Simulation summary

Q: What does HSE06+D3 give for monoclinic C2HgN2Se2 (P2_1/c, #14) (uniaxial [010] strain of -1%)?
A: The computed band gap is 3.28 eV.

Q: What does hybrid DFT (HSE06) give for hexagonal Hf4SnC3 (P6_3/mmc, #194)?
A: The mean density of states in a window of roughly ±0.4 eV centred on E_F is 0.199 states/eV per atom.

Q: What does DFT (PBEsol) give for Hf5Mn4Co (P4/mmm)?
A: The density is 12.82 g/cm^3, the mean nearest-neighbor separation is 2.691 Å, the lattice parameter a is 3.121 Å, the unit-cell parameter c is 15.57 Å and the d_avg (Mn site to first-shell neighbours) is 2.814 Å.

Q: What does DFT (r2SCAN) give for orthorhombic Cd3SnS3Te (Amm2, #38)?
A: The formation enthalpy is -0.51 eV atom⁻¹.

Q: What does hybrid DFT (HSE06) give for KTlZn2P2 (P-3m1) (on the lattice of RbTlZn2P2)?
A: The computed band gap is 1.10 eV.

Task: estimate the PET-OMat-S (machine-learned potential) result for tetragonal RuCo2CuAl4 (I4/mmm, #139) ((001) biaxial strain, ε = +0.75%).
Answer: elastic strain energy 0.794 meV/atom and average in-plane normal stress (+ tensile, − compressive) 1.338 GPa

Task: estimate the HISS result for monoclinic Hf3Nb4N7 (C2/m, #12).
Answer: mean density of states in a window of roughly ±0.4 eV centred on E_F 0.131 states/eV per atom

Q: What does SCAN give for cubic Hf2Co6B (Fm-3m, #225) ((001) biaxial strain, ε = -1.5%)?
A: The magnetic moment is 0.32 Bohr magnetons per atom.

Q: What does MVS give for C5H9NSe3S (P1)?
A: The computed band gap is 2.09 eV.

Q: What does hybrid DFT (HSE06) give for monoclinic Ag2HfS2Se (C2/m, #12)?
A: The computed band gap is 1.94 eV.

Q: What does DFT (PBEsol) give for MgSc2N (P63/mmc) (+3% biaxial strain in the (0001) plane, other dimensions held)?
A: The computed band gap is 0.00 eV.

Task: estimate the DFT (PBEsol) result for cubic LiNbPtZn (F-43m, #216).
Answer: second-order elastic constant C44 123.5 GPa, polycrystalline Poisson's ratio ν (Hill average) 0.301, longitudinal wave speed c_L in a polycrystal 5.033 km/s, S-wave velocity of the polycrystalline material 2.687 km/s and Θ_D (elastic) 368.3 K